K₃Li₂Ag₄Sb₃S₁₂ (space group I-4); r2SCAN+rVV10; elastic shear modulus: 14 GPa; elastic modulus: 36 GPa
La₃N₂F₂ (space group R-3m); r2SCAN+D4; elastic shear modulus: 31 GPa; elastic modulus: 79 GPa